According to r2SCAN, LiGa2AsSe2 [I-4m2] has a formation energy per atom of -0.84 eV per atom.

According to r2SCAN+rVV10, CBi2 [P2] has a formation energy per atom of 0.02 eV per atom.

According to r2SCAN, Fe₉BeAl₁₇ intermetallic [I4mm] has a formation energy per atom of -0.18 eV per atom.

According to r2SCAN+rVV10, C2 F2 Ge5 [P-1] has a formation energy per atom of -0.66 eV per atom.

According to r2SCAN, BeB2C2 [Pmmn] has a formation energy per atom of -0.15 eV per atom.

According to r2SCAN, Ca5Cu4S7 [P-3m1] has a formation energy per atom of -1.60 eV per atom.

According to r2SCAN, monoclinic bismuth oxide has a formation energy per atom of -1.21 eV per atom. As measured, it has a formation enthalpy of -577 kJ/mol (298 K).

At the r2SCAN+U level, indium suboxide [P-3m1] shows a formation energy per atom of -0.80 eV per atom.

According to r2SCAN, titanium selenide (Ti₂Se₃) [R-3] has a formation energy per atom of -1.27 eV per atom.

At the r2SCAN level, Al1 B1 N2 [Pm] shows a formation energy per atom of -1.12 eV per atom.

According to r2SCAN+rVV10, Ge1 P4 Si2 [C2] has a formation energy per atom of -0.10 eV per atom.

At the r2SCAN level, Lu2BeO4 [C2/m] shows a formation energy per atom of -3.40 eV per atom.